Computed values

1. KLa2MnO5 (Immm): PBEsol+DMFT largest lasting magnetic moment of any d shell in the paramagnetic regime 3.890 μB, max. instantaneous d moment 3.986 μB
2. ζ′-Au5Sn, Ta atom occupying an Au lattice site (Ta_Au) (next to 10 Au and 2 Sn), 1/20 substitution: vdW-DF-cx (remark: doubtful: it includes the strain energy of another functional's geometry) energy of substitution 0.57 eV
3. L12 Pt3Ag, Au atom occupying a Pt lattice site (Au_Pt), 1/24 substitution: r²SCAN energy of substitution 0.19 eV
4. In2SeS4 (C2/m): r²SCAN+D3(BJ) E_form -0.46 eV per atom
5. H3CdSI3 (P1), 2D sheet, 2-layer slab: HSE06+D3 (remark: doubtful) ionization energy 5.86 eV
6. Pd8SbP2 (C2/m), Ag atom occupying a Pd lattice site (Ag_Pd) (site 3 of 3), 12.5% Ag-doped: optB88-vdW electronic density of states near the Fermi level (within about 0.4 eV) 0.393 states/eV per atom
7. Y2PtSi (P21/m): PET-OMAD-S (machine-learned potential) compression modulus 94 GPa
8. Ta3W2Mo3(100) (Immm), d_slab = 8.0 Å: r²SCAN electronic density of states near the Fermi level (within about 0.2 eV) 0.785 states/eV per atom
9. Sc5Ga2Si (Fmmm), Mg atom occupying a Sc lattice site (Mg_Sc) (11-fold site), 1/20 substitution: r²SCAN unit-cell parameter a 10.13 Å, b-axis lattice constant 10.19 Å, unit cell dimension c 12.54 Å, average bond length at the dopant site (11 nearest neighbors) 3.109 Å, ΔV_atom/V_atom -0.192 %
10. Sr3Mg4Y (P4/mmm): r²SCAN electronic density of states near the Fermi level (within about 0.4 eV) 0.850 states/eV per atom
11. Mg2Fe3Sn (R-3m): PBEsol+DMFT largest lasting magnetic moment of any d shell in the paramagnetic regime 1.700 μB, max. instantaneous d moment 2.258 μB
12. SrMg2Pt(11-20) (R3m), d_slab = 11.5 Å: r²SCAN surface energy per unit area 0.74 J/m^2